Computed values

r²SCAN gives orthorhombic SrPd5Si2 (Immm) an absorption of a small sphere in water (400 to 700 nm) of 21 μm²/μm³ and an absorption of a small sphere in water (700 to 1350 nm) of 5.5 μm²/μm³.

r²SCAN gives orthorhombic Ti3CuO (Cmcm) a plasma frequency of 2.82 eV, a rms Fermi velocity of 2.29 ×10⁵ m/s, a resistivity times mean free path of 15.7 ×10⁻¹⁶ Ω m², a lowest plasma frequency of 1.70 eV, a highest plasma frequency of 3.94 eV and a resistivity times mean free path along best axis of 8.87 ×10⁻¹⁶ Ω m².

r²SCAN gives triclinic Ba5Hf2N6 (P-1) a bulk over shear modulus of 2.22, a longitudinal sound speed of 3.86 km/s, a transverse sound speed of 2.05 km/s, a mean sound speed of 2.29 km/s, a Debye temperature of 245 K and a minimum lattice thermal conductivity of 0.57 W/(m K).

r²SCAN predicts that monoclinic Ag2Au5Al2 (C2/m) has a shear modulus of 29.3 GPa, a Young's modulus of 81.0 GPa, a Poisson ratio of 0.38, a density of 13.4 g/cm³, a hydrostatic bulk modulus of 112 GPa and a universal anisotropy index of 0.49.

r2SCAN+rVV10 shifted to the HSE06 gap gives orthorhombic CsAgBr2 (Cmcm) a refractive index at long wavelengths of 1.87, an electronic permittivity of 3.49, a refractive index at 589 nm of 1.91, a birefringence at long wavelengths of 0.017, a birefringence at 589 nm of 0.019 and a Abbe number of 26.

r²SCAN predicts that tetragonal Pd4Au3Ga (I4/mmm) has a resistivity times mean free path along worst axis of 24.7 ×10⁻¹⁶ Ω m².

r²SCAN gives orthorhombic GdPdIn2 (Cmcm) a states at the Fermi level per eV per atom of its element (Gd 5d) of 0.64, a states at the Fermi level per eV per atom of its element (Gd 4f) of 0.040, a states at the Fermi level per eV per atom of its element (Pd 4d) of 0.13, a states at the Fermi level per eV per atom of its element (In 5s) of 0.045 and a states at the Fermi level per eV per atom of its element (In 5p) of 0.34.

r²SCAN gives Be2SeS (I-42d) a mean Bader basin volume (Be) of 2.1 Å³, a mean Bader basin volume (Se) of 30.8 Å³ and a mean Bader basin volume (S) of 28.0 Å³.